Simulation summary

Compound, System, Functional, Remark, Result
single Rh adatom on the Al-terminated surface of the CsCl-type RhAl(210) slab, most stable bulk-truncated termination, GGA-PBEsol, not checked against measurements, 300 °C effective formation energy referred to the bulk crystal at stoichiometry 0.68 eV
InMe3 adsorbed on bare hexagonal La2O3(0001), "coverage 0.83 per nm², intact", RPBE-D3//r2SCAN+rVV10, not checked against measurements, "adsorption energy, defined as E(adsorbate/surface) − E(surface) − E(free adsorbate) -1.15 eV"